Crystal	Space group	expt.	Functional	Result
LiWO3	Pnma	-	r²SCAN+U	mass per unit volume 7.71 g cm⁻³
hexagonal PbKP	P6_3mc	-	r²SCAN+rVV10	mass per unit volume 5.02 g cm⁻³; energy relative to competing phases 8 meV atom⁻¹; E_coh per atom 2.92 eV/atom
cubic beryllium chromite (BeCr2O4)	Fd-3m	BeCr2O4 (Pnma): density 4420 kg/m³	r2SCAN meta-GGA	mass per unit volume 4.78 g cm⁻³; energy relative to competing phases 54 meV atom⁻¹; E_coh per atom 5.71 eV/atom
triclinic CrSiTeO7	P-1	-	r²SCAN+rVV10	mass per unit volume 4.78 g cm⁻³; energy relative to competing phases 47 meV atom⁻¹; E_coh per atom 5.06 eV/atom; total DOS at the Fermi energy 0.08 per eV per atom
orthorhombic Na2CBr	Immm	-	r2SCAN meta-GGA	mass per unit volume 2.49 g cm⁻³; energy relative to competing phases 155 meV atom⁻¹; E_coh per atom 3.52 eV/atom
monoclinic In2FeSiSe6	C2/c	-	r²SCAN+rVV10	mass per unit volume 4.83 g cm⁻³; energy relative to competing phases 28 meV atom⁻¹; E_coh per atom 3.67 eV/atom
monoclinic VP2O7	P2_1	-	r²SCAN+U	mass per unit volume 2.97 g cm⁻³; energy relative to competing phases -10 meV atom⁻¹
chalcopyrite magnesium germanium phosphide	-	MgGeP2 (sphalerite, F-43m): density 2.92 g/cm³ (298 K, X-ray)	r²SCAN+rVV10	mass per unit volume 3.01 g cm⁻³; energy relative to competing phases 11 meV atom⁻¹; E_coh per atom 3.63 eV/atom
triclinic Au2PtO5	P-1	-	r2SCAN meta-GGA	mass per unit volume 9.00 g cm⁻³; energy relative to competing phases 69 meV atom⁻¹; E_coh per atom 3.60 eV/atom; total DOS at the Fermi energy 0.27 per eV per atom
tetragonal TaMnBaO5	P4/mmm	-	r²SCAN+U	mass per unit volume 5.76 g cm⁻³; energy relative to competing phases 261 meV atom⁻¹
monoclinic ZrGa2O3	P2_1/c	-	r2SCAN meta-GGA	mass per unit volume 5.66 g cm⁻³; energy relative to competing phases 53 meV atom⁻¹; E_coh per atom 5.72 eV/atom; total DOS at the Fermi energy 0.06 per eV per atom
tetragonal FeBiO4	I4_1md	-	r2SCAN meta-GGA	mass per unit volume 7.52 g cm⁻³; energy relative to competing phases 78 meV atom⁻¹; E_coh per atom 4.23 eV/atom
Ba3ScInN4	Pnna	-	r2SCAN meta-GGA	mass per unit volume 5.69 g cm⁻³; energy relative to competing phases 127 meV atom⁻¹
hexagonal chromium arsenide (CrAs)	P6_3/mmc	CrAs (B31 (MnP type), Pnma): density 6.81 g/cm³	r2SCAN meta-GGA	mass per unit volume 6.31 g cm⁻³; energy relative to competing phases -106 meV atom⁻¹; E_coh per atom 3.58 eV/atom; total DOS at the Fermi energy 0.32 per eV per atom
hexagonal Nb3TiSe6	P6_322	-	r²SCAN+rVV10	mass per unit volume 6.51 g cm⁻³; energy relative to competing phases -20 meV atom⁻¹; E_coh per atom 5.32 eV/atom; total DOS at the Fermi energy 0.06 per eV per atom
monoclinic FeCsSe2	C2/m	-	r²SCAN+rVV10	mass per unit volume 4.65 g cm⁻³; energy relative to competing phases -60 meV atom⁻¹; E_coh per atom 3.75 eV/atom
rhombohedral Cr3CaRb3CsBr6Cl6	R-3	-	r²SCAN+rVV10	mass per unit volume 3.76 g cm⁻³; energy relative to competing phases 19 meV atom⁻¹; E_coh per atom 3.51 eV/atom
tetragonal FeMnMgS3	P4/nmm	-	r²SCAN+rVV10	mass per unit volume 3.65 g cm⁻³; energy relative to competing phases 35 meV atom⁻¹; E_coh per atom 4.31 eV/atom; total DOS at the Fermi energy 0.13 per eV per atom
triclinic Cd4CuO5	P-1	-	r²SCAN+U	mass per unit volume 7.93 g cm⁻³; energy relative to competing phases 62 meV atom⁻¹
cubic GaMn22B6	F-43m	-	r2SCAN meta-GGA	mass per unit volume 6.86 g cm⁻³; energy relative to competing phases 72 meV atom⁻¹; E_coh per atom 3.97 eV/atom; total DOS at the Fermi energy 0.51 per eV per atom
TcNiSi2	P4/nmm	-	r2SCAN meta-GGA	mass per unit volume 7.34 g cm⁻³; energy relative to competing phases 78 meV atom⁻¹; E_coh per atom 5.54 eV/atom; total DOS at the Fermi energy 0.27 per eV per atom
MnFeF5	Immm	-	r²SCAN+U	mass per unit volume 3.58 g cm⁻³
triclinic WIrAg2O6	P-1	-	r2SCAN meta-GGA	mass per unit volume 8.42 g cm⁻³; energy relative to competing phases 55 meV atom⁻¹; E_coh per atom 5.00 eV/atom
triclinic AgPd3Ge	P-1	-	r2SCAN meta-GGA	mass per unit volume 10.58 g cm⁻³; energy relative to competing phases 22 meV atom⁻¹; E_coh per atom 4.15 eV/atom; total DOS at the Fermi energy 0.26 per eV per atom